RPBE + defect scattering theory run on cobalt disilicide (#225), W on the Si site (WSi) (remark: not checked against measurements) finished: residual resistivity in the dilute limit = 12.5 μΩ cm per at.%
LAK + defect scattering theory run on titanium disilicide (#70), Ga on the Si site (GaSi), cell axes in order of increasing length a, b, c (remark: not checked against measurements) finished: residual resistivity in the dilute limit (averaged over directions) = 2.37 μΩ cm per at.%